Simulation summary

## bismuth at the Σ17 (410)[001] symmetric tilt boundary in face-centered cubic copper, solute concentration at the boundary of 1 atom/0.79 nm²
RPBE results
remark: the same calculation in r2SCAN missed its lab check
E_seg,min (from a bulk Cu substitutional site, negative if bound): -1.52 eV

## Al segregant at the N-terminated Cu(111)/TiN(111) coincidence interface, interfacial solute density of one atom per 0.66 nm², 4:3 surface cells in coincidence at 30°, TiN side strained by -2.4% and -2.4%
DFT-PBEsol results
remark: not checked against measurements; an idealized interface, with no sites tried inside the TiN
E_seg,min (from a bulk Cu substitutional site, negative if bound): -0.63 eV

## Zr at the Cu(111)/TaN(0001) coincidence interface with Ta-terminated WC-type TaN, most compressed Cu site, solute density 1/0.66 nm⁻², coincidence cell 4:3, twist 30°, ε(TaN) = -0.6%, -0.6%
DFT (r2SCAN) results
remark: not checked against measurements; an idealized interface, with no sites tried inside the TaN
impurity segregation energy with respect to the substitutional position in bulk Cu (negative = attractive): -0.14 eV

## Cr at the Cu(111)/α-Al2O3(0001) coincidence interface with O-terminated α-Al2O3, interfacial solute density of one atom per 0.72 nm², 13:4 surface cells in coincidence at 13.9°, Al2O3 side strained by -4.2% and -4.2%
RPBE results
remark: not checked against measurements; an idealized interface, with no sites tried inside the Al2O3; a lower, rearranged form isn't counted; the host has moments that may be an artifact
E_seg,min (from a bulk Cu substitutional site, negative if bound): -3.31 eV

## Hf at the coincidence interface of Cu(111) with Ru(0001), one solute atom per 0.72 nm², matched at 13:12 surface cells, rotated by 16.1°, Ru strained by -2.7% and -2.7%
DFT (r2SCAN) results
remark: not checked against measurements; an idealized interface, with no sites tried inside the Ru
E_seg,min (from a bulk Cu substitutional site, negative if bound): -0.99 eV

## interfacial Cr in the Cu(111)/Si3N4(0001) coincidence interface (beta polymorph of Si3N4), interfacial solute density of one atom per 0.50 nm², 9:1 surface cells in coincidence at 0°, Si3N4 side strained by -0.3% and -0.3%
DFT-PBEsol results
remark: not checked against measurements; an idealized interface, with no sites tried inside the Si3N4
E_seg,min (from a bulk Cu substitutional site, negative if bound): -0.56 eV

## Co solute at the Cu(111)∥BLG coincidence-lattice interface, substituting on the most compressed Cu site, one solute atom per 0.66 nm², matched at 12:13 surface cells, rotated by 16.1°, graphene strained by -1.5% and -1.5%
r²SCAN+rVV10 results
remark: not checked against measurements; an idealized interface, with no sites tried inside the graphene
impurity segregation energy with respect to the substitutional position in bulk Cu (negative = attractive): 0.01 eV

## interfacial Ag at coincident Cu(111)/w-AlN(000-1) (N-terminated), interfacial solute density of one atom per 0.72 nm², 13:9 surface cells in coincidence at 13.9°, AlN side strained by -2.2% and -2.2%
RPBE results
remark: not checked against measurements; an idealized interface, with no sites tried inside the AlN
E_seg,min (from a bulk Cu substitutional site, negative if bound): -0.24 eV

## P at the coincidence interface of Cu(111) with bcc Ta(110), one solute atom per 0.78 nm², matched at 14:10 surface cells, rotated by 10.2°, Ta strained by 3.1% and -2.7%
DFT-PBEsol results
remark: not checked against measurements; an idealized interface, with no sites tried inside the Ta
E_seg,min (from a bulk Cu substitutional site, negative if bound): -0.66 eV